Computed values

PBEsol run on NaLiTaNbO₆ in R3 finished: heat of formation = -2.66 eV per atom
PET-MAD-S 1.6 (machine-learned potential) run on ScVPSb in P6₃mc, at 5 GPa finished: average volume per atom = 17.7 Å^3/atom
PBEsol run on MoHfCN in R3m finished: average volume per atom = 10.9 Å^3/atom
PBE+U run on Cs₂TlMnF₆ in R-3m finished: lattice constant a = 6.402 Å, cell length c = 40.56 Å
rVV10 run on SnGe₃S₂Se₂ in Pm, +0.8% biaxial strain in the (001) plane finished: distance from tin to the furthest atom in its first coordination sphere = 2.847 Å, lattice strain perpendicular to the (001) planes = -0.485 %
PBE+D3(BJ) run on MgSnO₂ in P4mm finished: computed Eg^dir = 1.825 eV
optB88-vdW run on Al₃Ga₃P₂As₄ in Cm finished: average volume per atom = 22.8 Å^3/atom
PBE run on GaAlNAs in P3m1, +0.8% biaxial strain in the (0001) plane finished: computed bandgap = 0.00 eV